* film of antimony (0001) on molybdenum disilicide (110): r²SCAN+rVV10 work of adhesion (lesser of the work of separation and twice the metal surface energy) 0.72 J/m²
* film of gold (111) on B-terminated titanium diboride (0001): r²SCAN+rVV10 work of adhesion (lesser of the work of separation and twice the metal surface energy) 2.83 J/m²
* film of calcium (111) on B-terminated scandium diboride (0001): r²SCAN+rVV10 work of adhesion (lesser of the work of separation and twice the metal surface energy) 1.01 J/m²
* film of bismuth (0001) on W-terminated tungsten carbide (0001): r²SCAN+rVV10 work of adhesion (lesser of the work of separation and twice the metal surface energy) 0.54 J/m²
* film of barium (110) on Al-terminated titanium aluminum carbide 312 (0001): r²SCAN+rVV10 work of adhesion (lesser of the work of separation and twice the metal surface energy) 0.88 J/m²